Simulation summary

Crystal; Method; Remark; Result
CH2OH(ads) → HCHO(ads) + H(ads) on the Rh(111) surface; harmonic transition-state theory on rev-vdW-DF2; this method missed its lab check on barriers; "log10 of the forward rate constant in s⁻¹ at 200 °C 7.4; log10 of the forward rate constant in s⁻¹ at 300 °C 8.4; log10 of the forward rate constant in s⁻¹ at 400 °C 9.1; log10 of the reverse rate coefficient in s⁻¹ per surface site at 300 °C, for unit coverages of the reacting species 5.7"
Al(C2H5)2I* dissociation into Al(C2H5)I* and C2H5* on the Al-terminated θ-CuAl2(001) surface; harmonic transition-state theory on rev-vdW-DF2; this method missed its lab check on barriers; "log10 of the forward rate constant in s⁻¹ at 200 °C 8.8; log10 of the forward rate constant in s⁻¹ at 300 °C 9.4; log10 of the forward rate constant in s⁻¹ at 400 °C 9.7; log10 of the reverse rate coefficient in s⁻¹ per surface site at 300 °C, for unit coverages of the reacting species 8.0; log10 γ at 300 °C, γ = reaction probability per gas-surface collision 0.0"